Calculated properties

W (space group Im-3m, #229), randomly placed Ru atoms on W sites, concentration of 3.0 per 100 host sites, no thermal vibrations, isotropic average | PBEsol + Kubo-Greenwood | residual (zero-temperature) resistivity: 10.7 μΩ·cm | residual resistivity per unit defect concentration: 3.6 μΩ cm per % of sites